Within r2SCAN, monoclinic Sc2Mn4Zn3C3 (C2/c) is found to have a formation energy per atom of -0.33 eV/atom.
tetragonal Be(H2PO2)2 (P41212) was studied in r²SCAN + spin-orbit coupling, where its valence-band spin splitting equals 0.00 meV and its conduction band spin-splitting energy equals 0.00 meV.
Within r²SCAN+rVV10, triclinic C4H10CaN2O5 (P-1) is found to have an electron effective mass m_e* at 14° to [1−1−1] of 2.2 m0, an electron effective mass m_e* at 19° to [101] of 3.7 m0 and an electron effective mass m_e* at 5° to [11−1] of 44 m0.
Within r2SCAN, cubic MgIrCuGa (F-43m) is found to have a N(E_F) of 0.35 per eV per atom.